DFT results

We ran PET-MAD-S 1.6 (machine-learned potential) on Hg<sub>3</sub>Te<sub>4</sub>Zn (Cmmm, orthorhombic) and found that its lowest optical phonon at the zone centre (negative if imaginary) is -45.61 cm⁻¹.
We ran PBE on Al<sub>3</sub>IrRu<sub>4</sub>Ti<sub>2</sub> (P4mm, tetragonal) (remark: doubtful: the k-mesh, or the interpolation on it, may be too coarse) and found that its density of states within about 0.2 eV of the Fermi level is 0.476 states/eV per atom.